Calculated properties

- wurtzite zinc oxide, Li_{i}–Na_{Zn}, charge 0, Cs symmetry: RPBE at r2SCAN's lattice (remark: the structure may be metastable in r2SCAN) interatomic distance d_Li–O from the defect Li, averaged over 2 adjacent O atoms 1.877 Å